Computed values

PBEsol predicts that bismuth oxyselenide [I4/mmm, #139] has a weighted surface energy of the Wulff shape of 0.52 J/m2, a dominant facet family's share of the equilibrium crystal shape (ECS) area of 28 %, a flatness of the minimum-surface-energy crystal shape of 1.08, an elongation of the equilibrium crystal shape of 1, a sphericity (Wulff construction) of 0.97 and an E_f of a 5 nm nanoparticle of -0.955 eV atom⁻¹. r2SCAN predicts that CeOSe [P4/nmm, #129] has a weighted surface energy of the Wulff shape of 0.56 J/m2, a dominant facet family's share of the equilibrium crystal shape (ECS) area of 57 %, a flatness of the minimum-surface-energy crystal shape of 2.88, an elongation of the equilibrium crystal shape of 1, a sphericity (Wulff construction) of 0.77 and an E_f of a 5 nm nanoparticle of -2.766 eV atom⁻¹.